Simulation summary

When SiBrI/Mo5Si3(110) (Si-terminated) is calculated with rev-vdW-DF2 (remark: this method missed its lab check), the formation energy w.r.t. HBr(g) + SiH4(g) + HI(g) + H2(g) is -2.88 eV. When Mo(CH3C(CH2)(CH3)N)(ads) on Mo3Si(110) with outermost Si layer is calculated with optB88-vdW//rev-vdW-DF2 (remark: the same calculation in rev-vdW-DF2 missed its lab check), the formation energy (reference phases: Mo(s), CH4(g), NH3(g), H2(g)) is 3.18 eV. We ran RPBE//rev-vdW-DF2 on MoCl2 on N-precovered Mo(110) (7.1 N/nm²) (simulation cell of 1.12 nm² in the surface plane) (remark: the same calculation in rev-vdW-DF2 missed its lab check on clean surfaces; the layer rearranges into a higher form than its reference, and a lower one may exist) and found that its formation energy w.r.t. Mo(s) + HCl(g) + H2(g) is -1.37 eV and its adsorption energy penalty vs. the clean surface (positive = weaker binding) is 0.82 eV. When Al(acac)I adsorbed on Al/Sc-terminated Al3Sc(111) (acac: acetylacetonate) is calculated with r²SCAN+rVV10//rev-vdW-DF2 (remark: the same calculation in rev-vdW-DF2 missed its lab check; some starts fell apart, so it may be short-lived), the formation energy relative to Al(s), CH4(g), H2O(g), HI(g) and H2(g) is 1.47 eV. We ran RPBE//rev-vdW-DF2 on Mo((CH3)3CNH2)((CH3)3CN)(NH) adsorbed on Mo/N-terminated β-Mo2N(001) (remark: the same calculation in rev-vdW-DF2 missed its lab check) and found that its formation energy (reference phases: Mo(s), CH4(g), NH3(g), H2(g)) is 6.92 eV. When the (CH3)3CNH adsorbate on an ε-TaN(10-11) slab with N termination is calculated with r²SCAN+rVV10//rev-vdW-DF2 (remark: the same calculation in rev-vdW-DF2 missed its lab check), the reaction energy to form it from the gases CH4, NH3 and H2 is 0.66 eV. We ran rev-vdW-DF2 on Al(dmap) adsorbed on Al-terminated θ-CuAl2(001) precovered with 10.9 O per nm² (1.46 nm² cell, dmap: 1-dimethylamino-2-propoxide) (remark: this method missed its lab check on clean surfaces; the surface itself rearranges; the layer rearranges into a lower form than its reference; the layer has a lower arrangement that the search missed; may include a further rebuilding of the surface) and found that its formation energy relative to Al(s), CH4(g), H2O(g), NH3(g) and H2(g) is 0.53 eV and its adsorption energy penalty vs. the clean surface (positive = weaker binding) is -1.84 eV. When atomic Si adsorbed on Rh(111) precovered with 9.9 Si per nm² (1.01 nm² cell) is calculated with optB88-vdW//rev-vdW-DF2 (remark: the same calculation in rev-vdW-DF2 missed its lab check on clean surfaces), the energy of formation from SiH4(g) and H2(g) is -0.45 eV and the adsorption energy penalty vs. the clean surface (positive = weaker binding) is 0.92 eV. When CH3CH2CHC on Ni/Si-terminated NiSi(111) is calculated with optB88-vdW//rev-vdW-DF2 (remark: the same calculation in rev-vdW-DF2 missed its lab check), the energy of formation from CH4(g) and H2(g) is 2.93 eV. We ran HSE06 on interstitial O in amorphous In-Zn-O with an In/Zn atomic ratio of 5/1 (at a site where it rests at charge 0 as a peroxide ion, with O bonded to Zn at 1.98 Å, Zn at 2.05 Å, In at 2.22 Å, and O bonded to Zn at 2.01 Å, In at 2.42 Å, In at 2.44 Å, Fermi level at the conduction band minimum, against ½O2) (remark: a learned potential made the glass; not checked against measurements, and a related check on crystals missed; one site in one model; includes a lasting rearrangement of the glass) and found that its formation energy in charge state -2 is -0.17 eV. When interstitial H near the interfaces of the Hf0.5Zr0.5O2/SiO2 stack on Si(001) (1.0 Å into the Si from interface 1, the upper (001) face of Si against SiO2, bonded to 2 Si at charge +1, bonded to 1 Si at charge -1, Fermi level at the VBM of Si, against H2 molecules) is calculated with r2SCAN (remark: one site in one model; a lower state of another sort isn't counted; not checked against measurements), the defect formation energy in charge state 0 is 1.51 eV. When an O vacancy near the o-Hf0.5Zr0.5O2(100)/a-SiO2 interface (5.7 Å into the amorphous SiO2 from interface 1, at a site bonded to 2 Si, Fermi level at the VBM of orthorhombic Hf0.5Zr0.5O2, against O2 molecules) is calculated with HISS (remark: one site in one model; not checked against measurements), the defect formation energy in charge state 0 is 5.80 eV. We ran optB88-vdW//rev-vdW-DF2 on CHCC(CH)CHC* on Ru(10-15) (remark: the same calculation in rev-vdW-DF2 missed its lab check) and found that its energy of formation from CH4(g) and H2(g) is 6.09 eV. We ran rev-vdW-DF2 on ZnF* on W(110) (remark: this method missed its lab check; some starts fell apart, so it may be short-lived) and found that its formation energy w.r.t. Zn(s) + HF(g) + H2(g) is -1.33 eV. We ran r2SCAN on interstitial Cl in amorphous In-Ga-O with an In/Ga atomic ratio of 3/1 (where at net charge -1 it sits as a chloride ion forming 2.54 Å, 2.60 Å and 2.90 Å Cl–In bonds, electron chemical potential at the CBM, referred to (1/2)Cl2) (remark: a learned potential made the glass; not checked against measurements; one site in one model) and found that its formation energy in charge state -1 is 0.11 eV. We ran r2SCAN on the F-for-O substitution in amorphous Ga-Zn oxide with 1 Ga to every 5 Zn (where the host O had bonds of 1.84 Å to Ga and 1.96, 2.06 and 2.15 Å to Zn, Fermi level at the bottom of the conduction band, with respect to 1/2 F2 and 1/2 O2) (remark: a learned potential made the glass; not checked against measurements; one site in one model; the ion has left its site, so it's more like an interstitial near a neutral vacancy) and found that its formation energy in charge state -1 is 0.13 eV.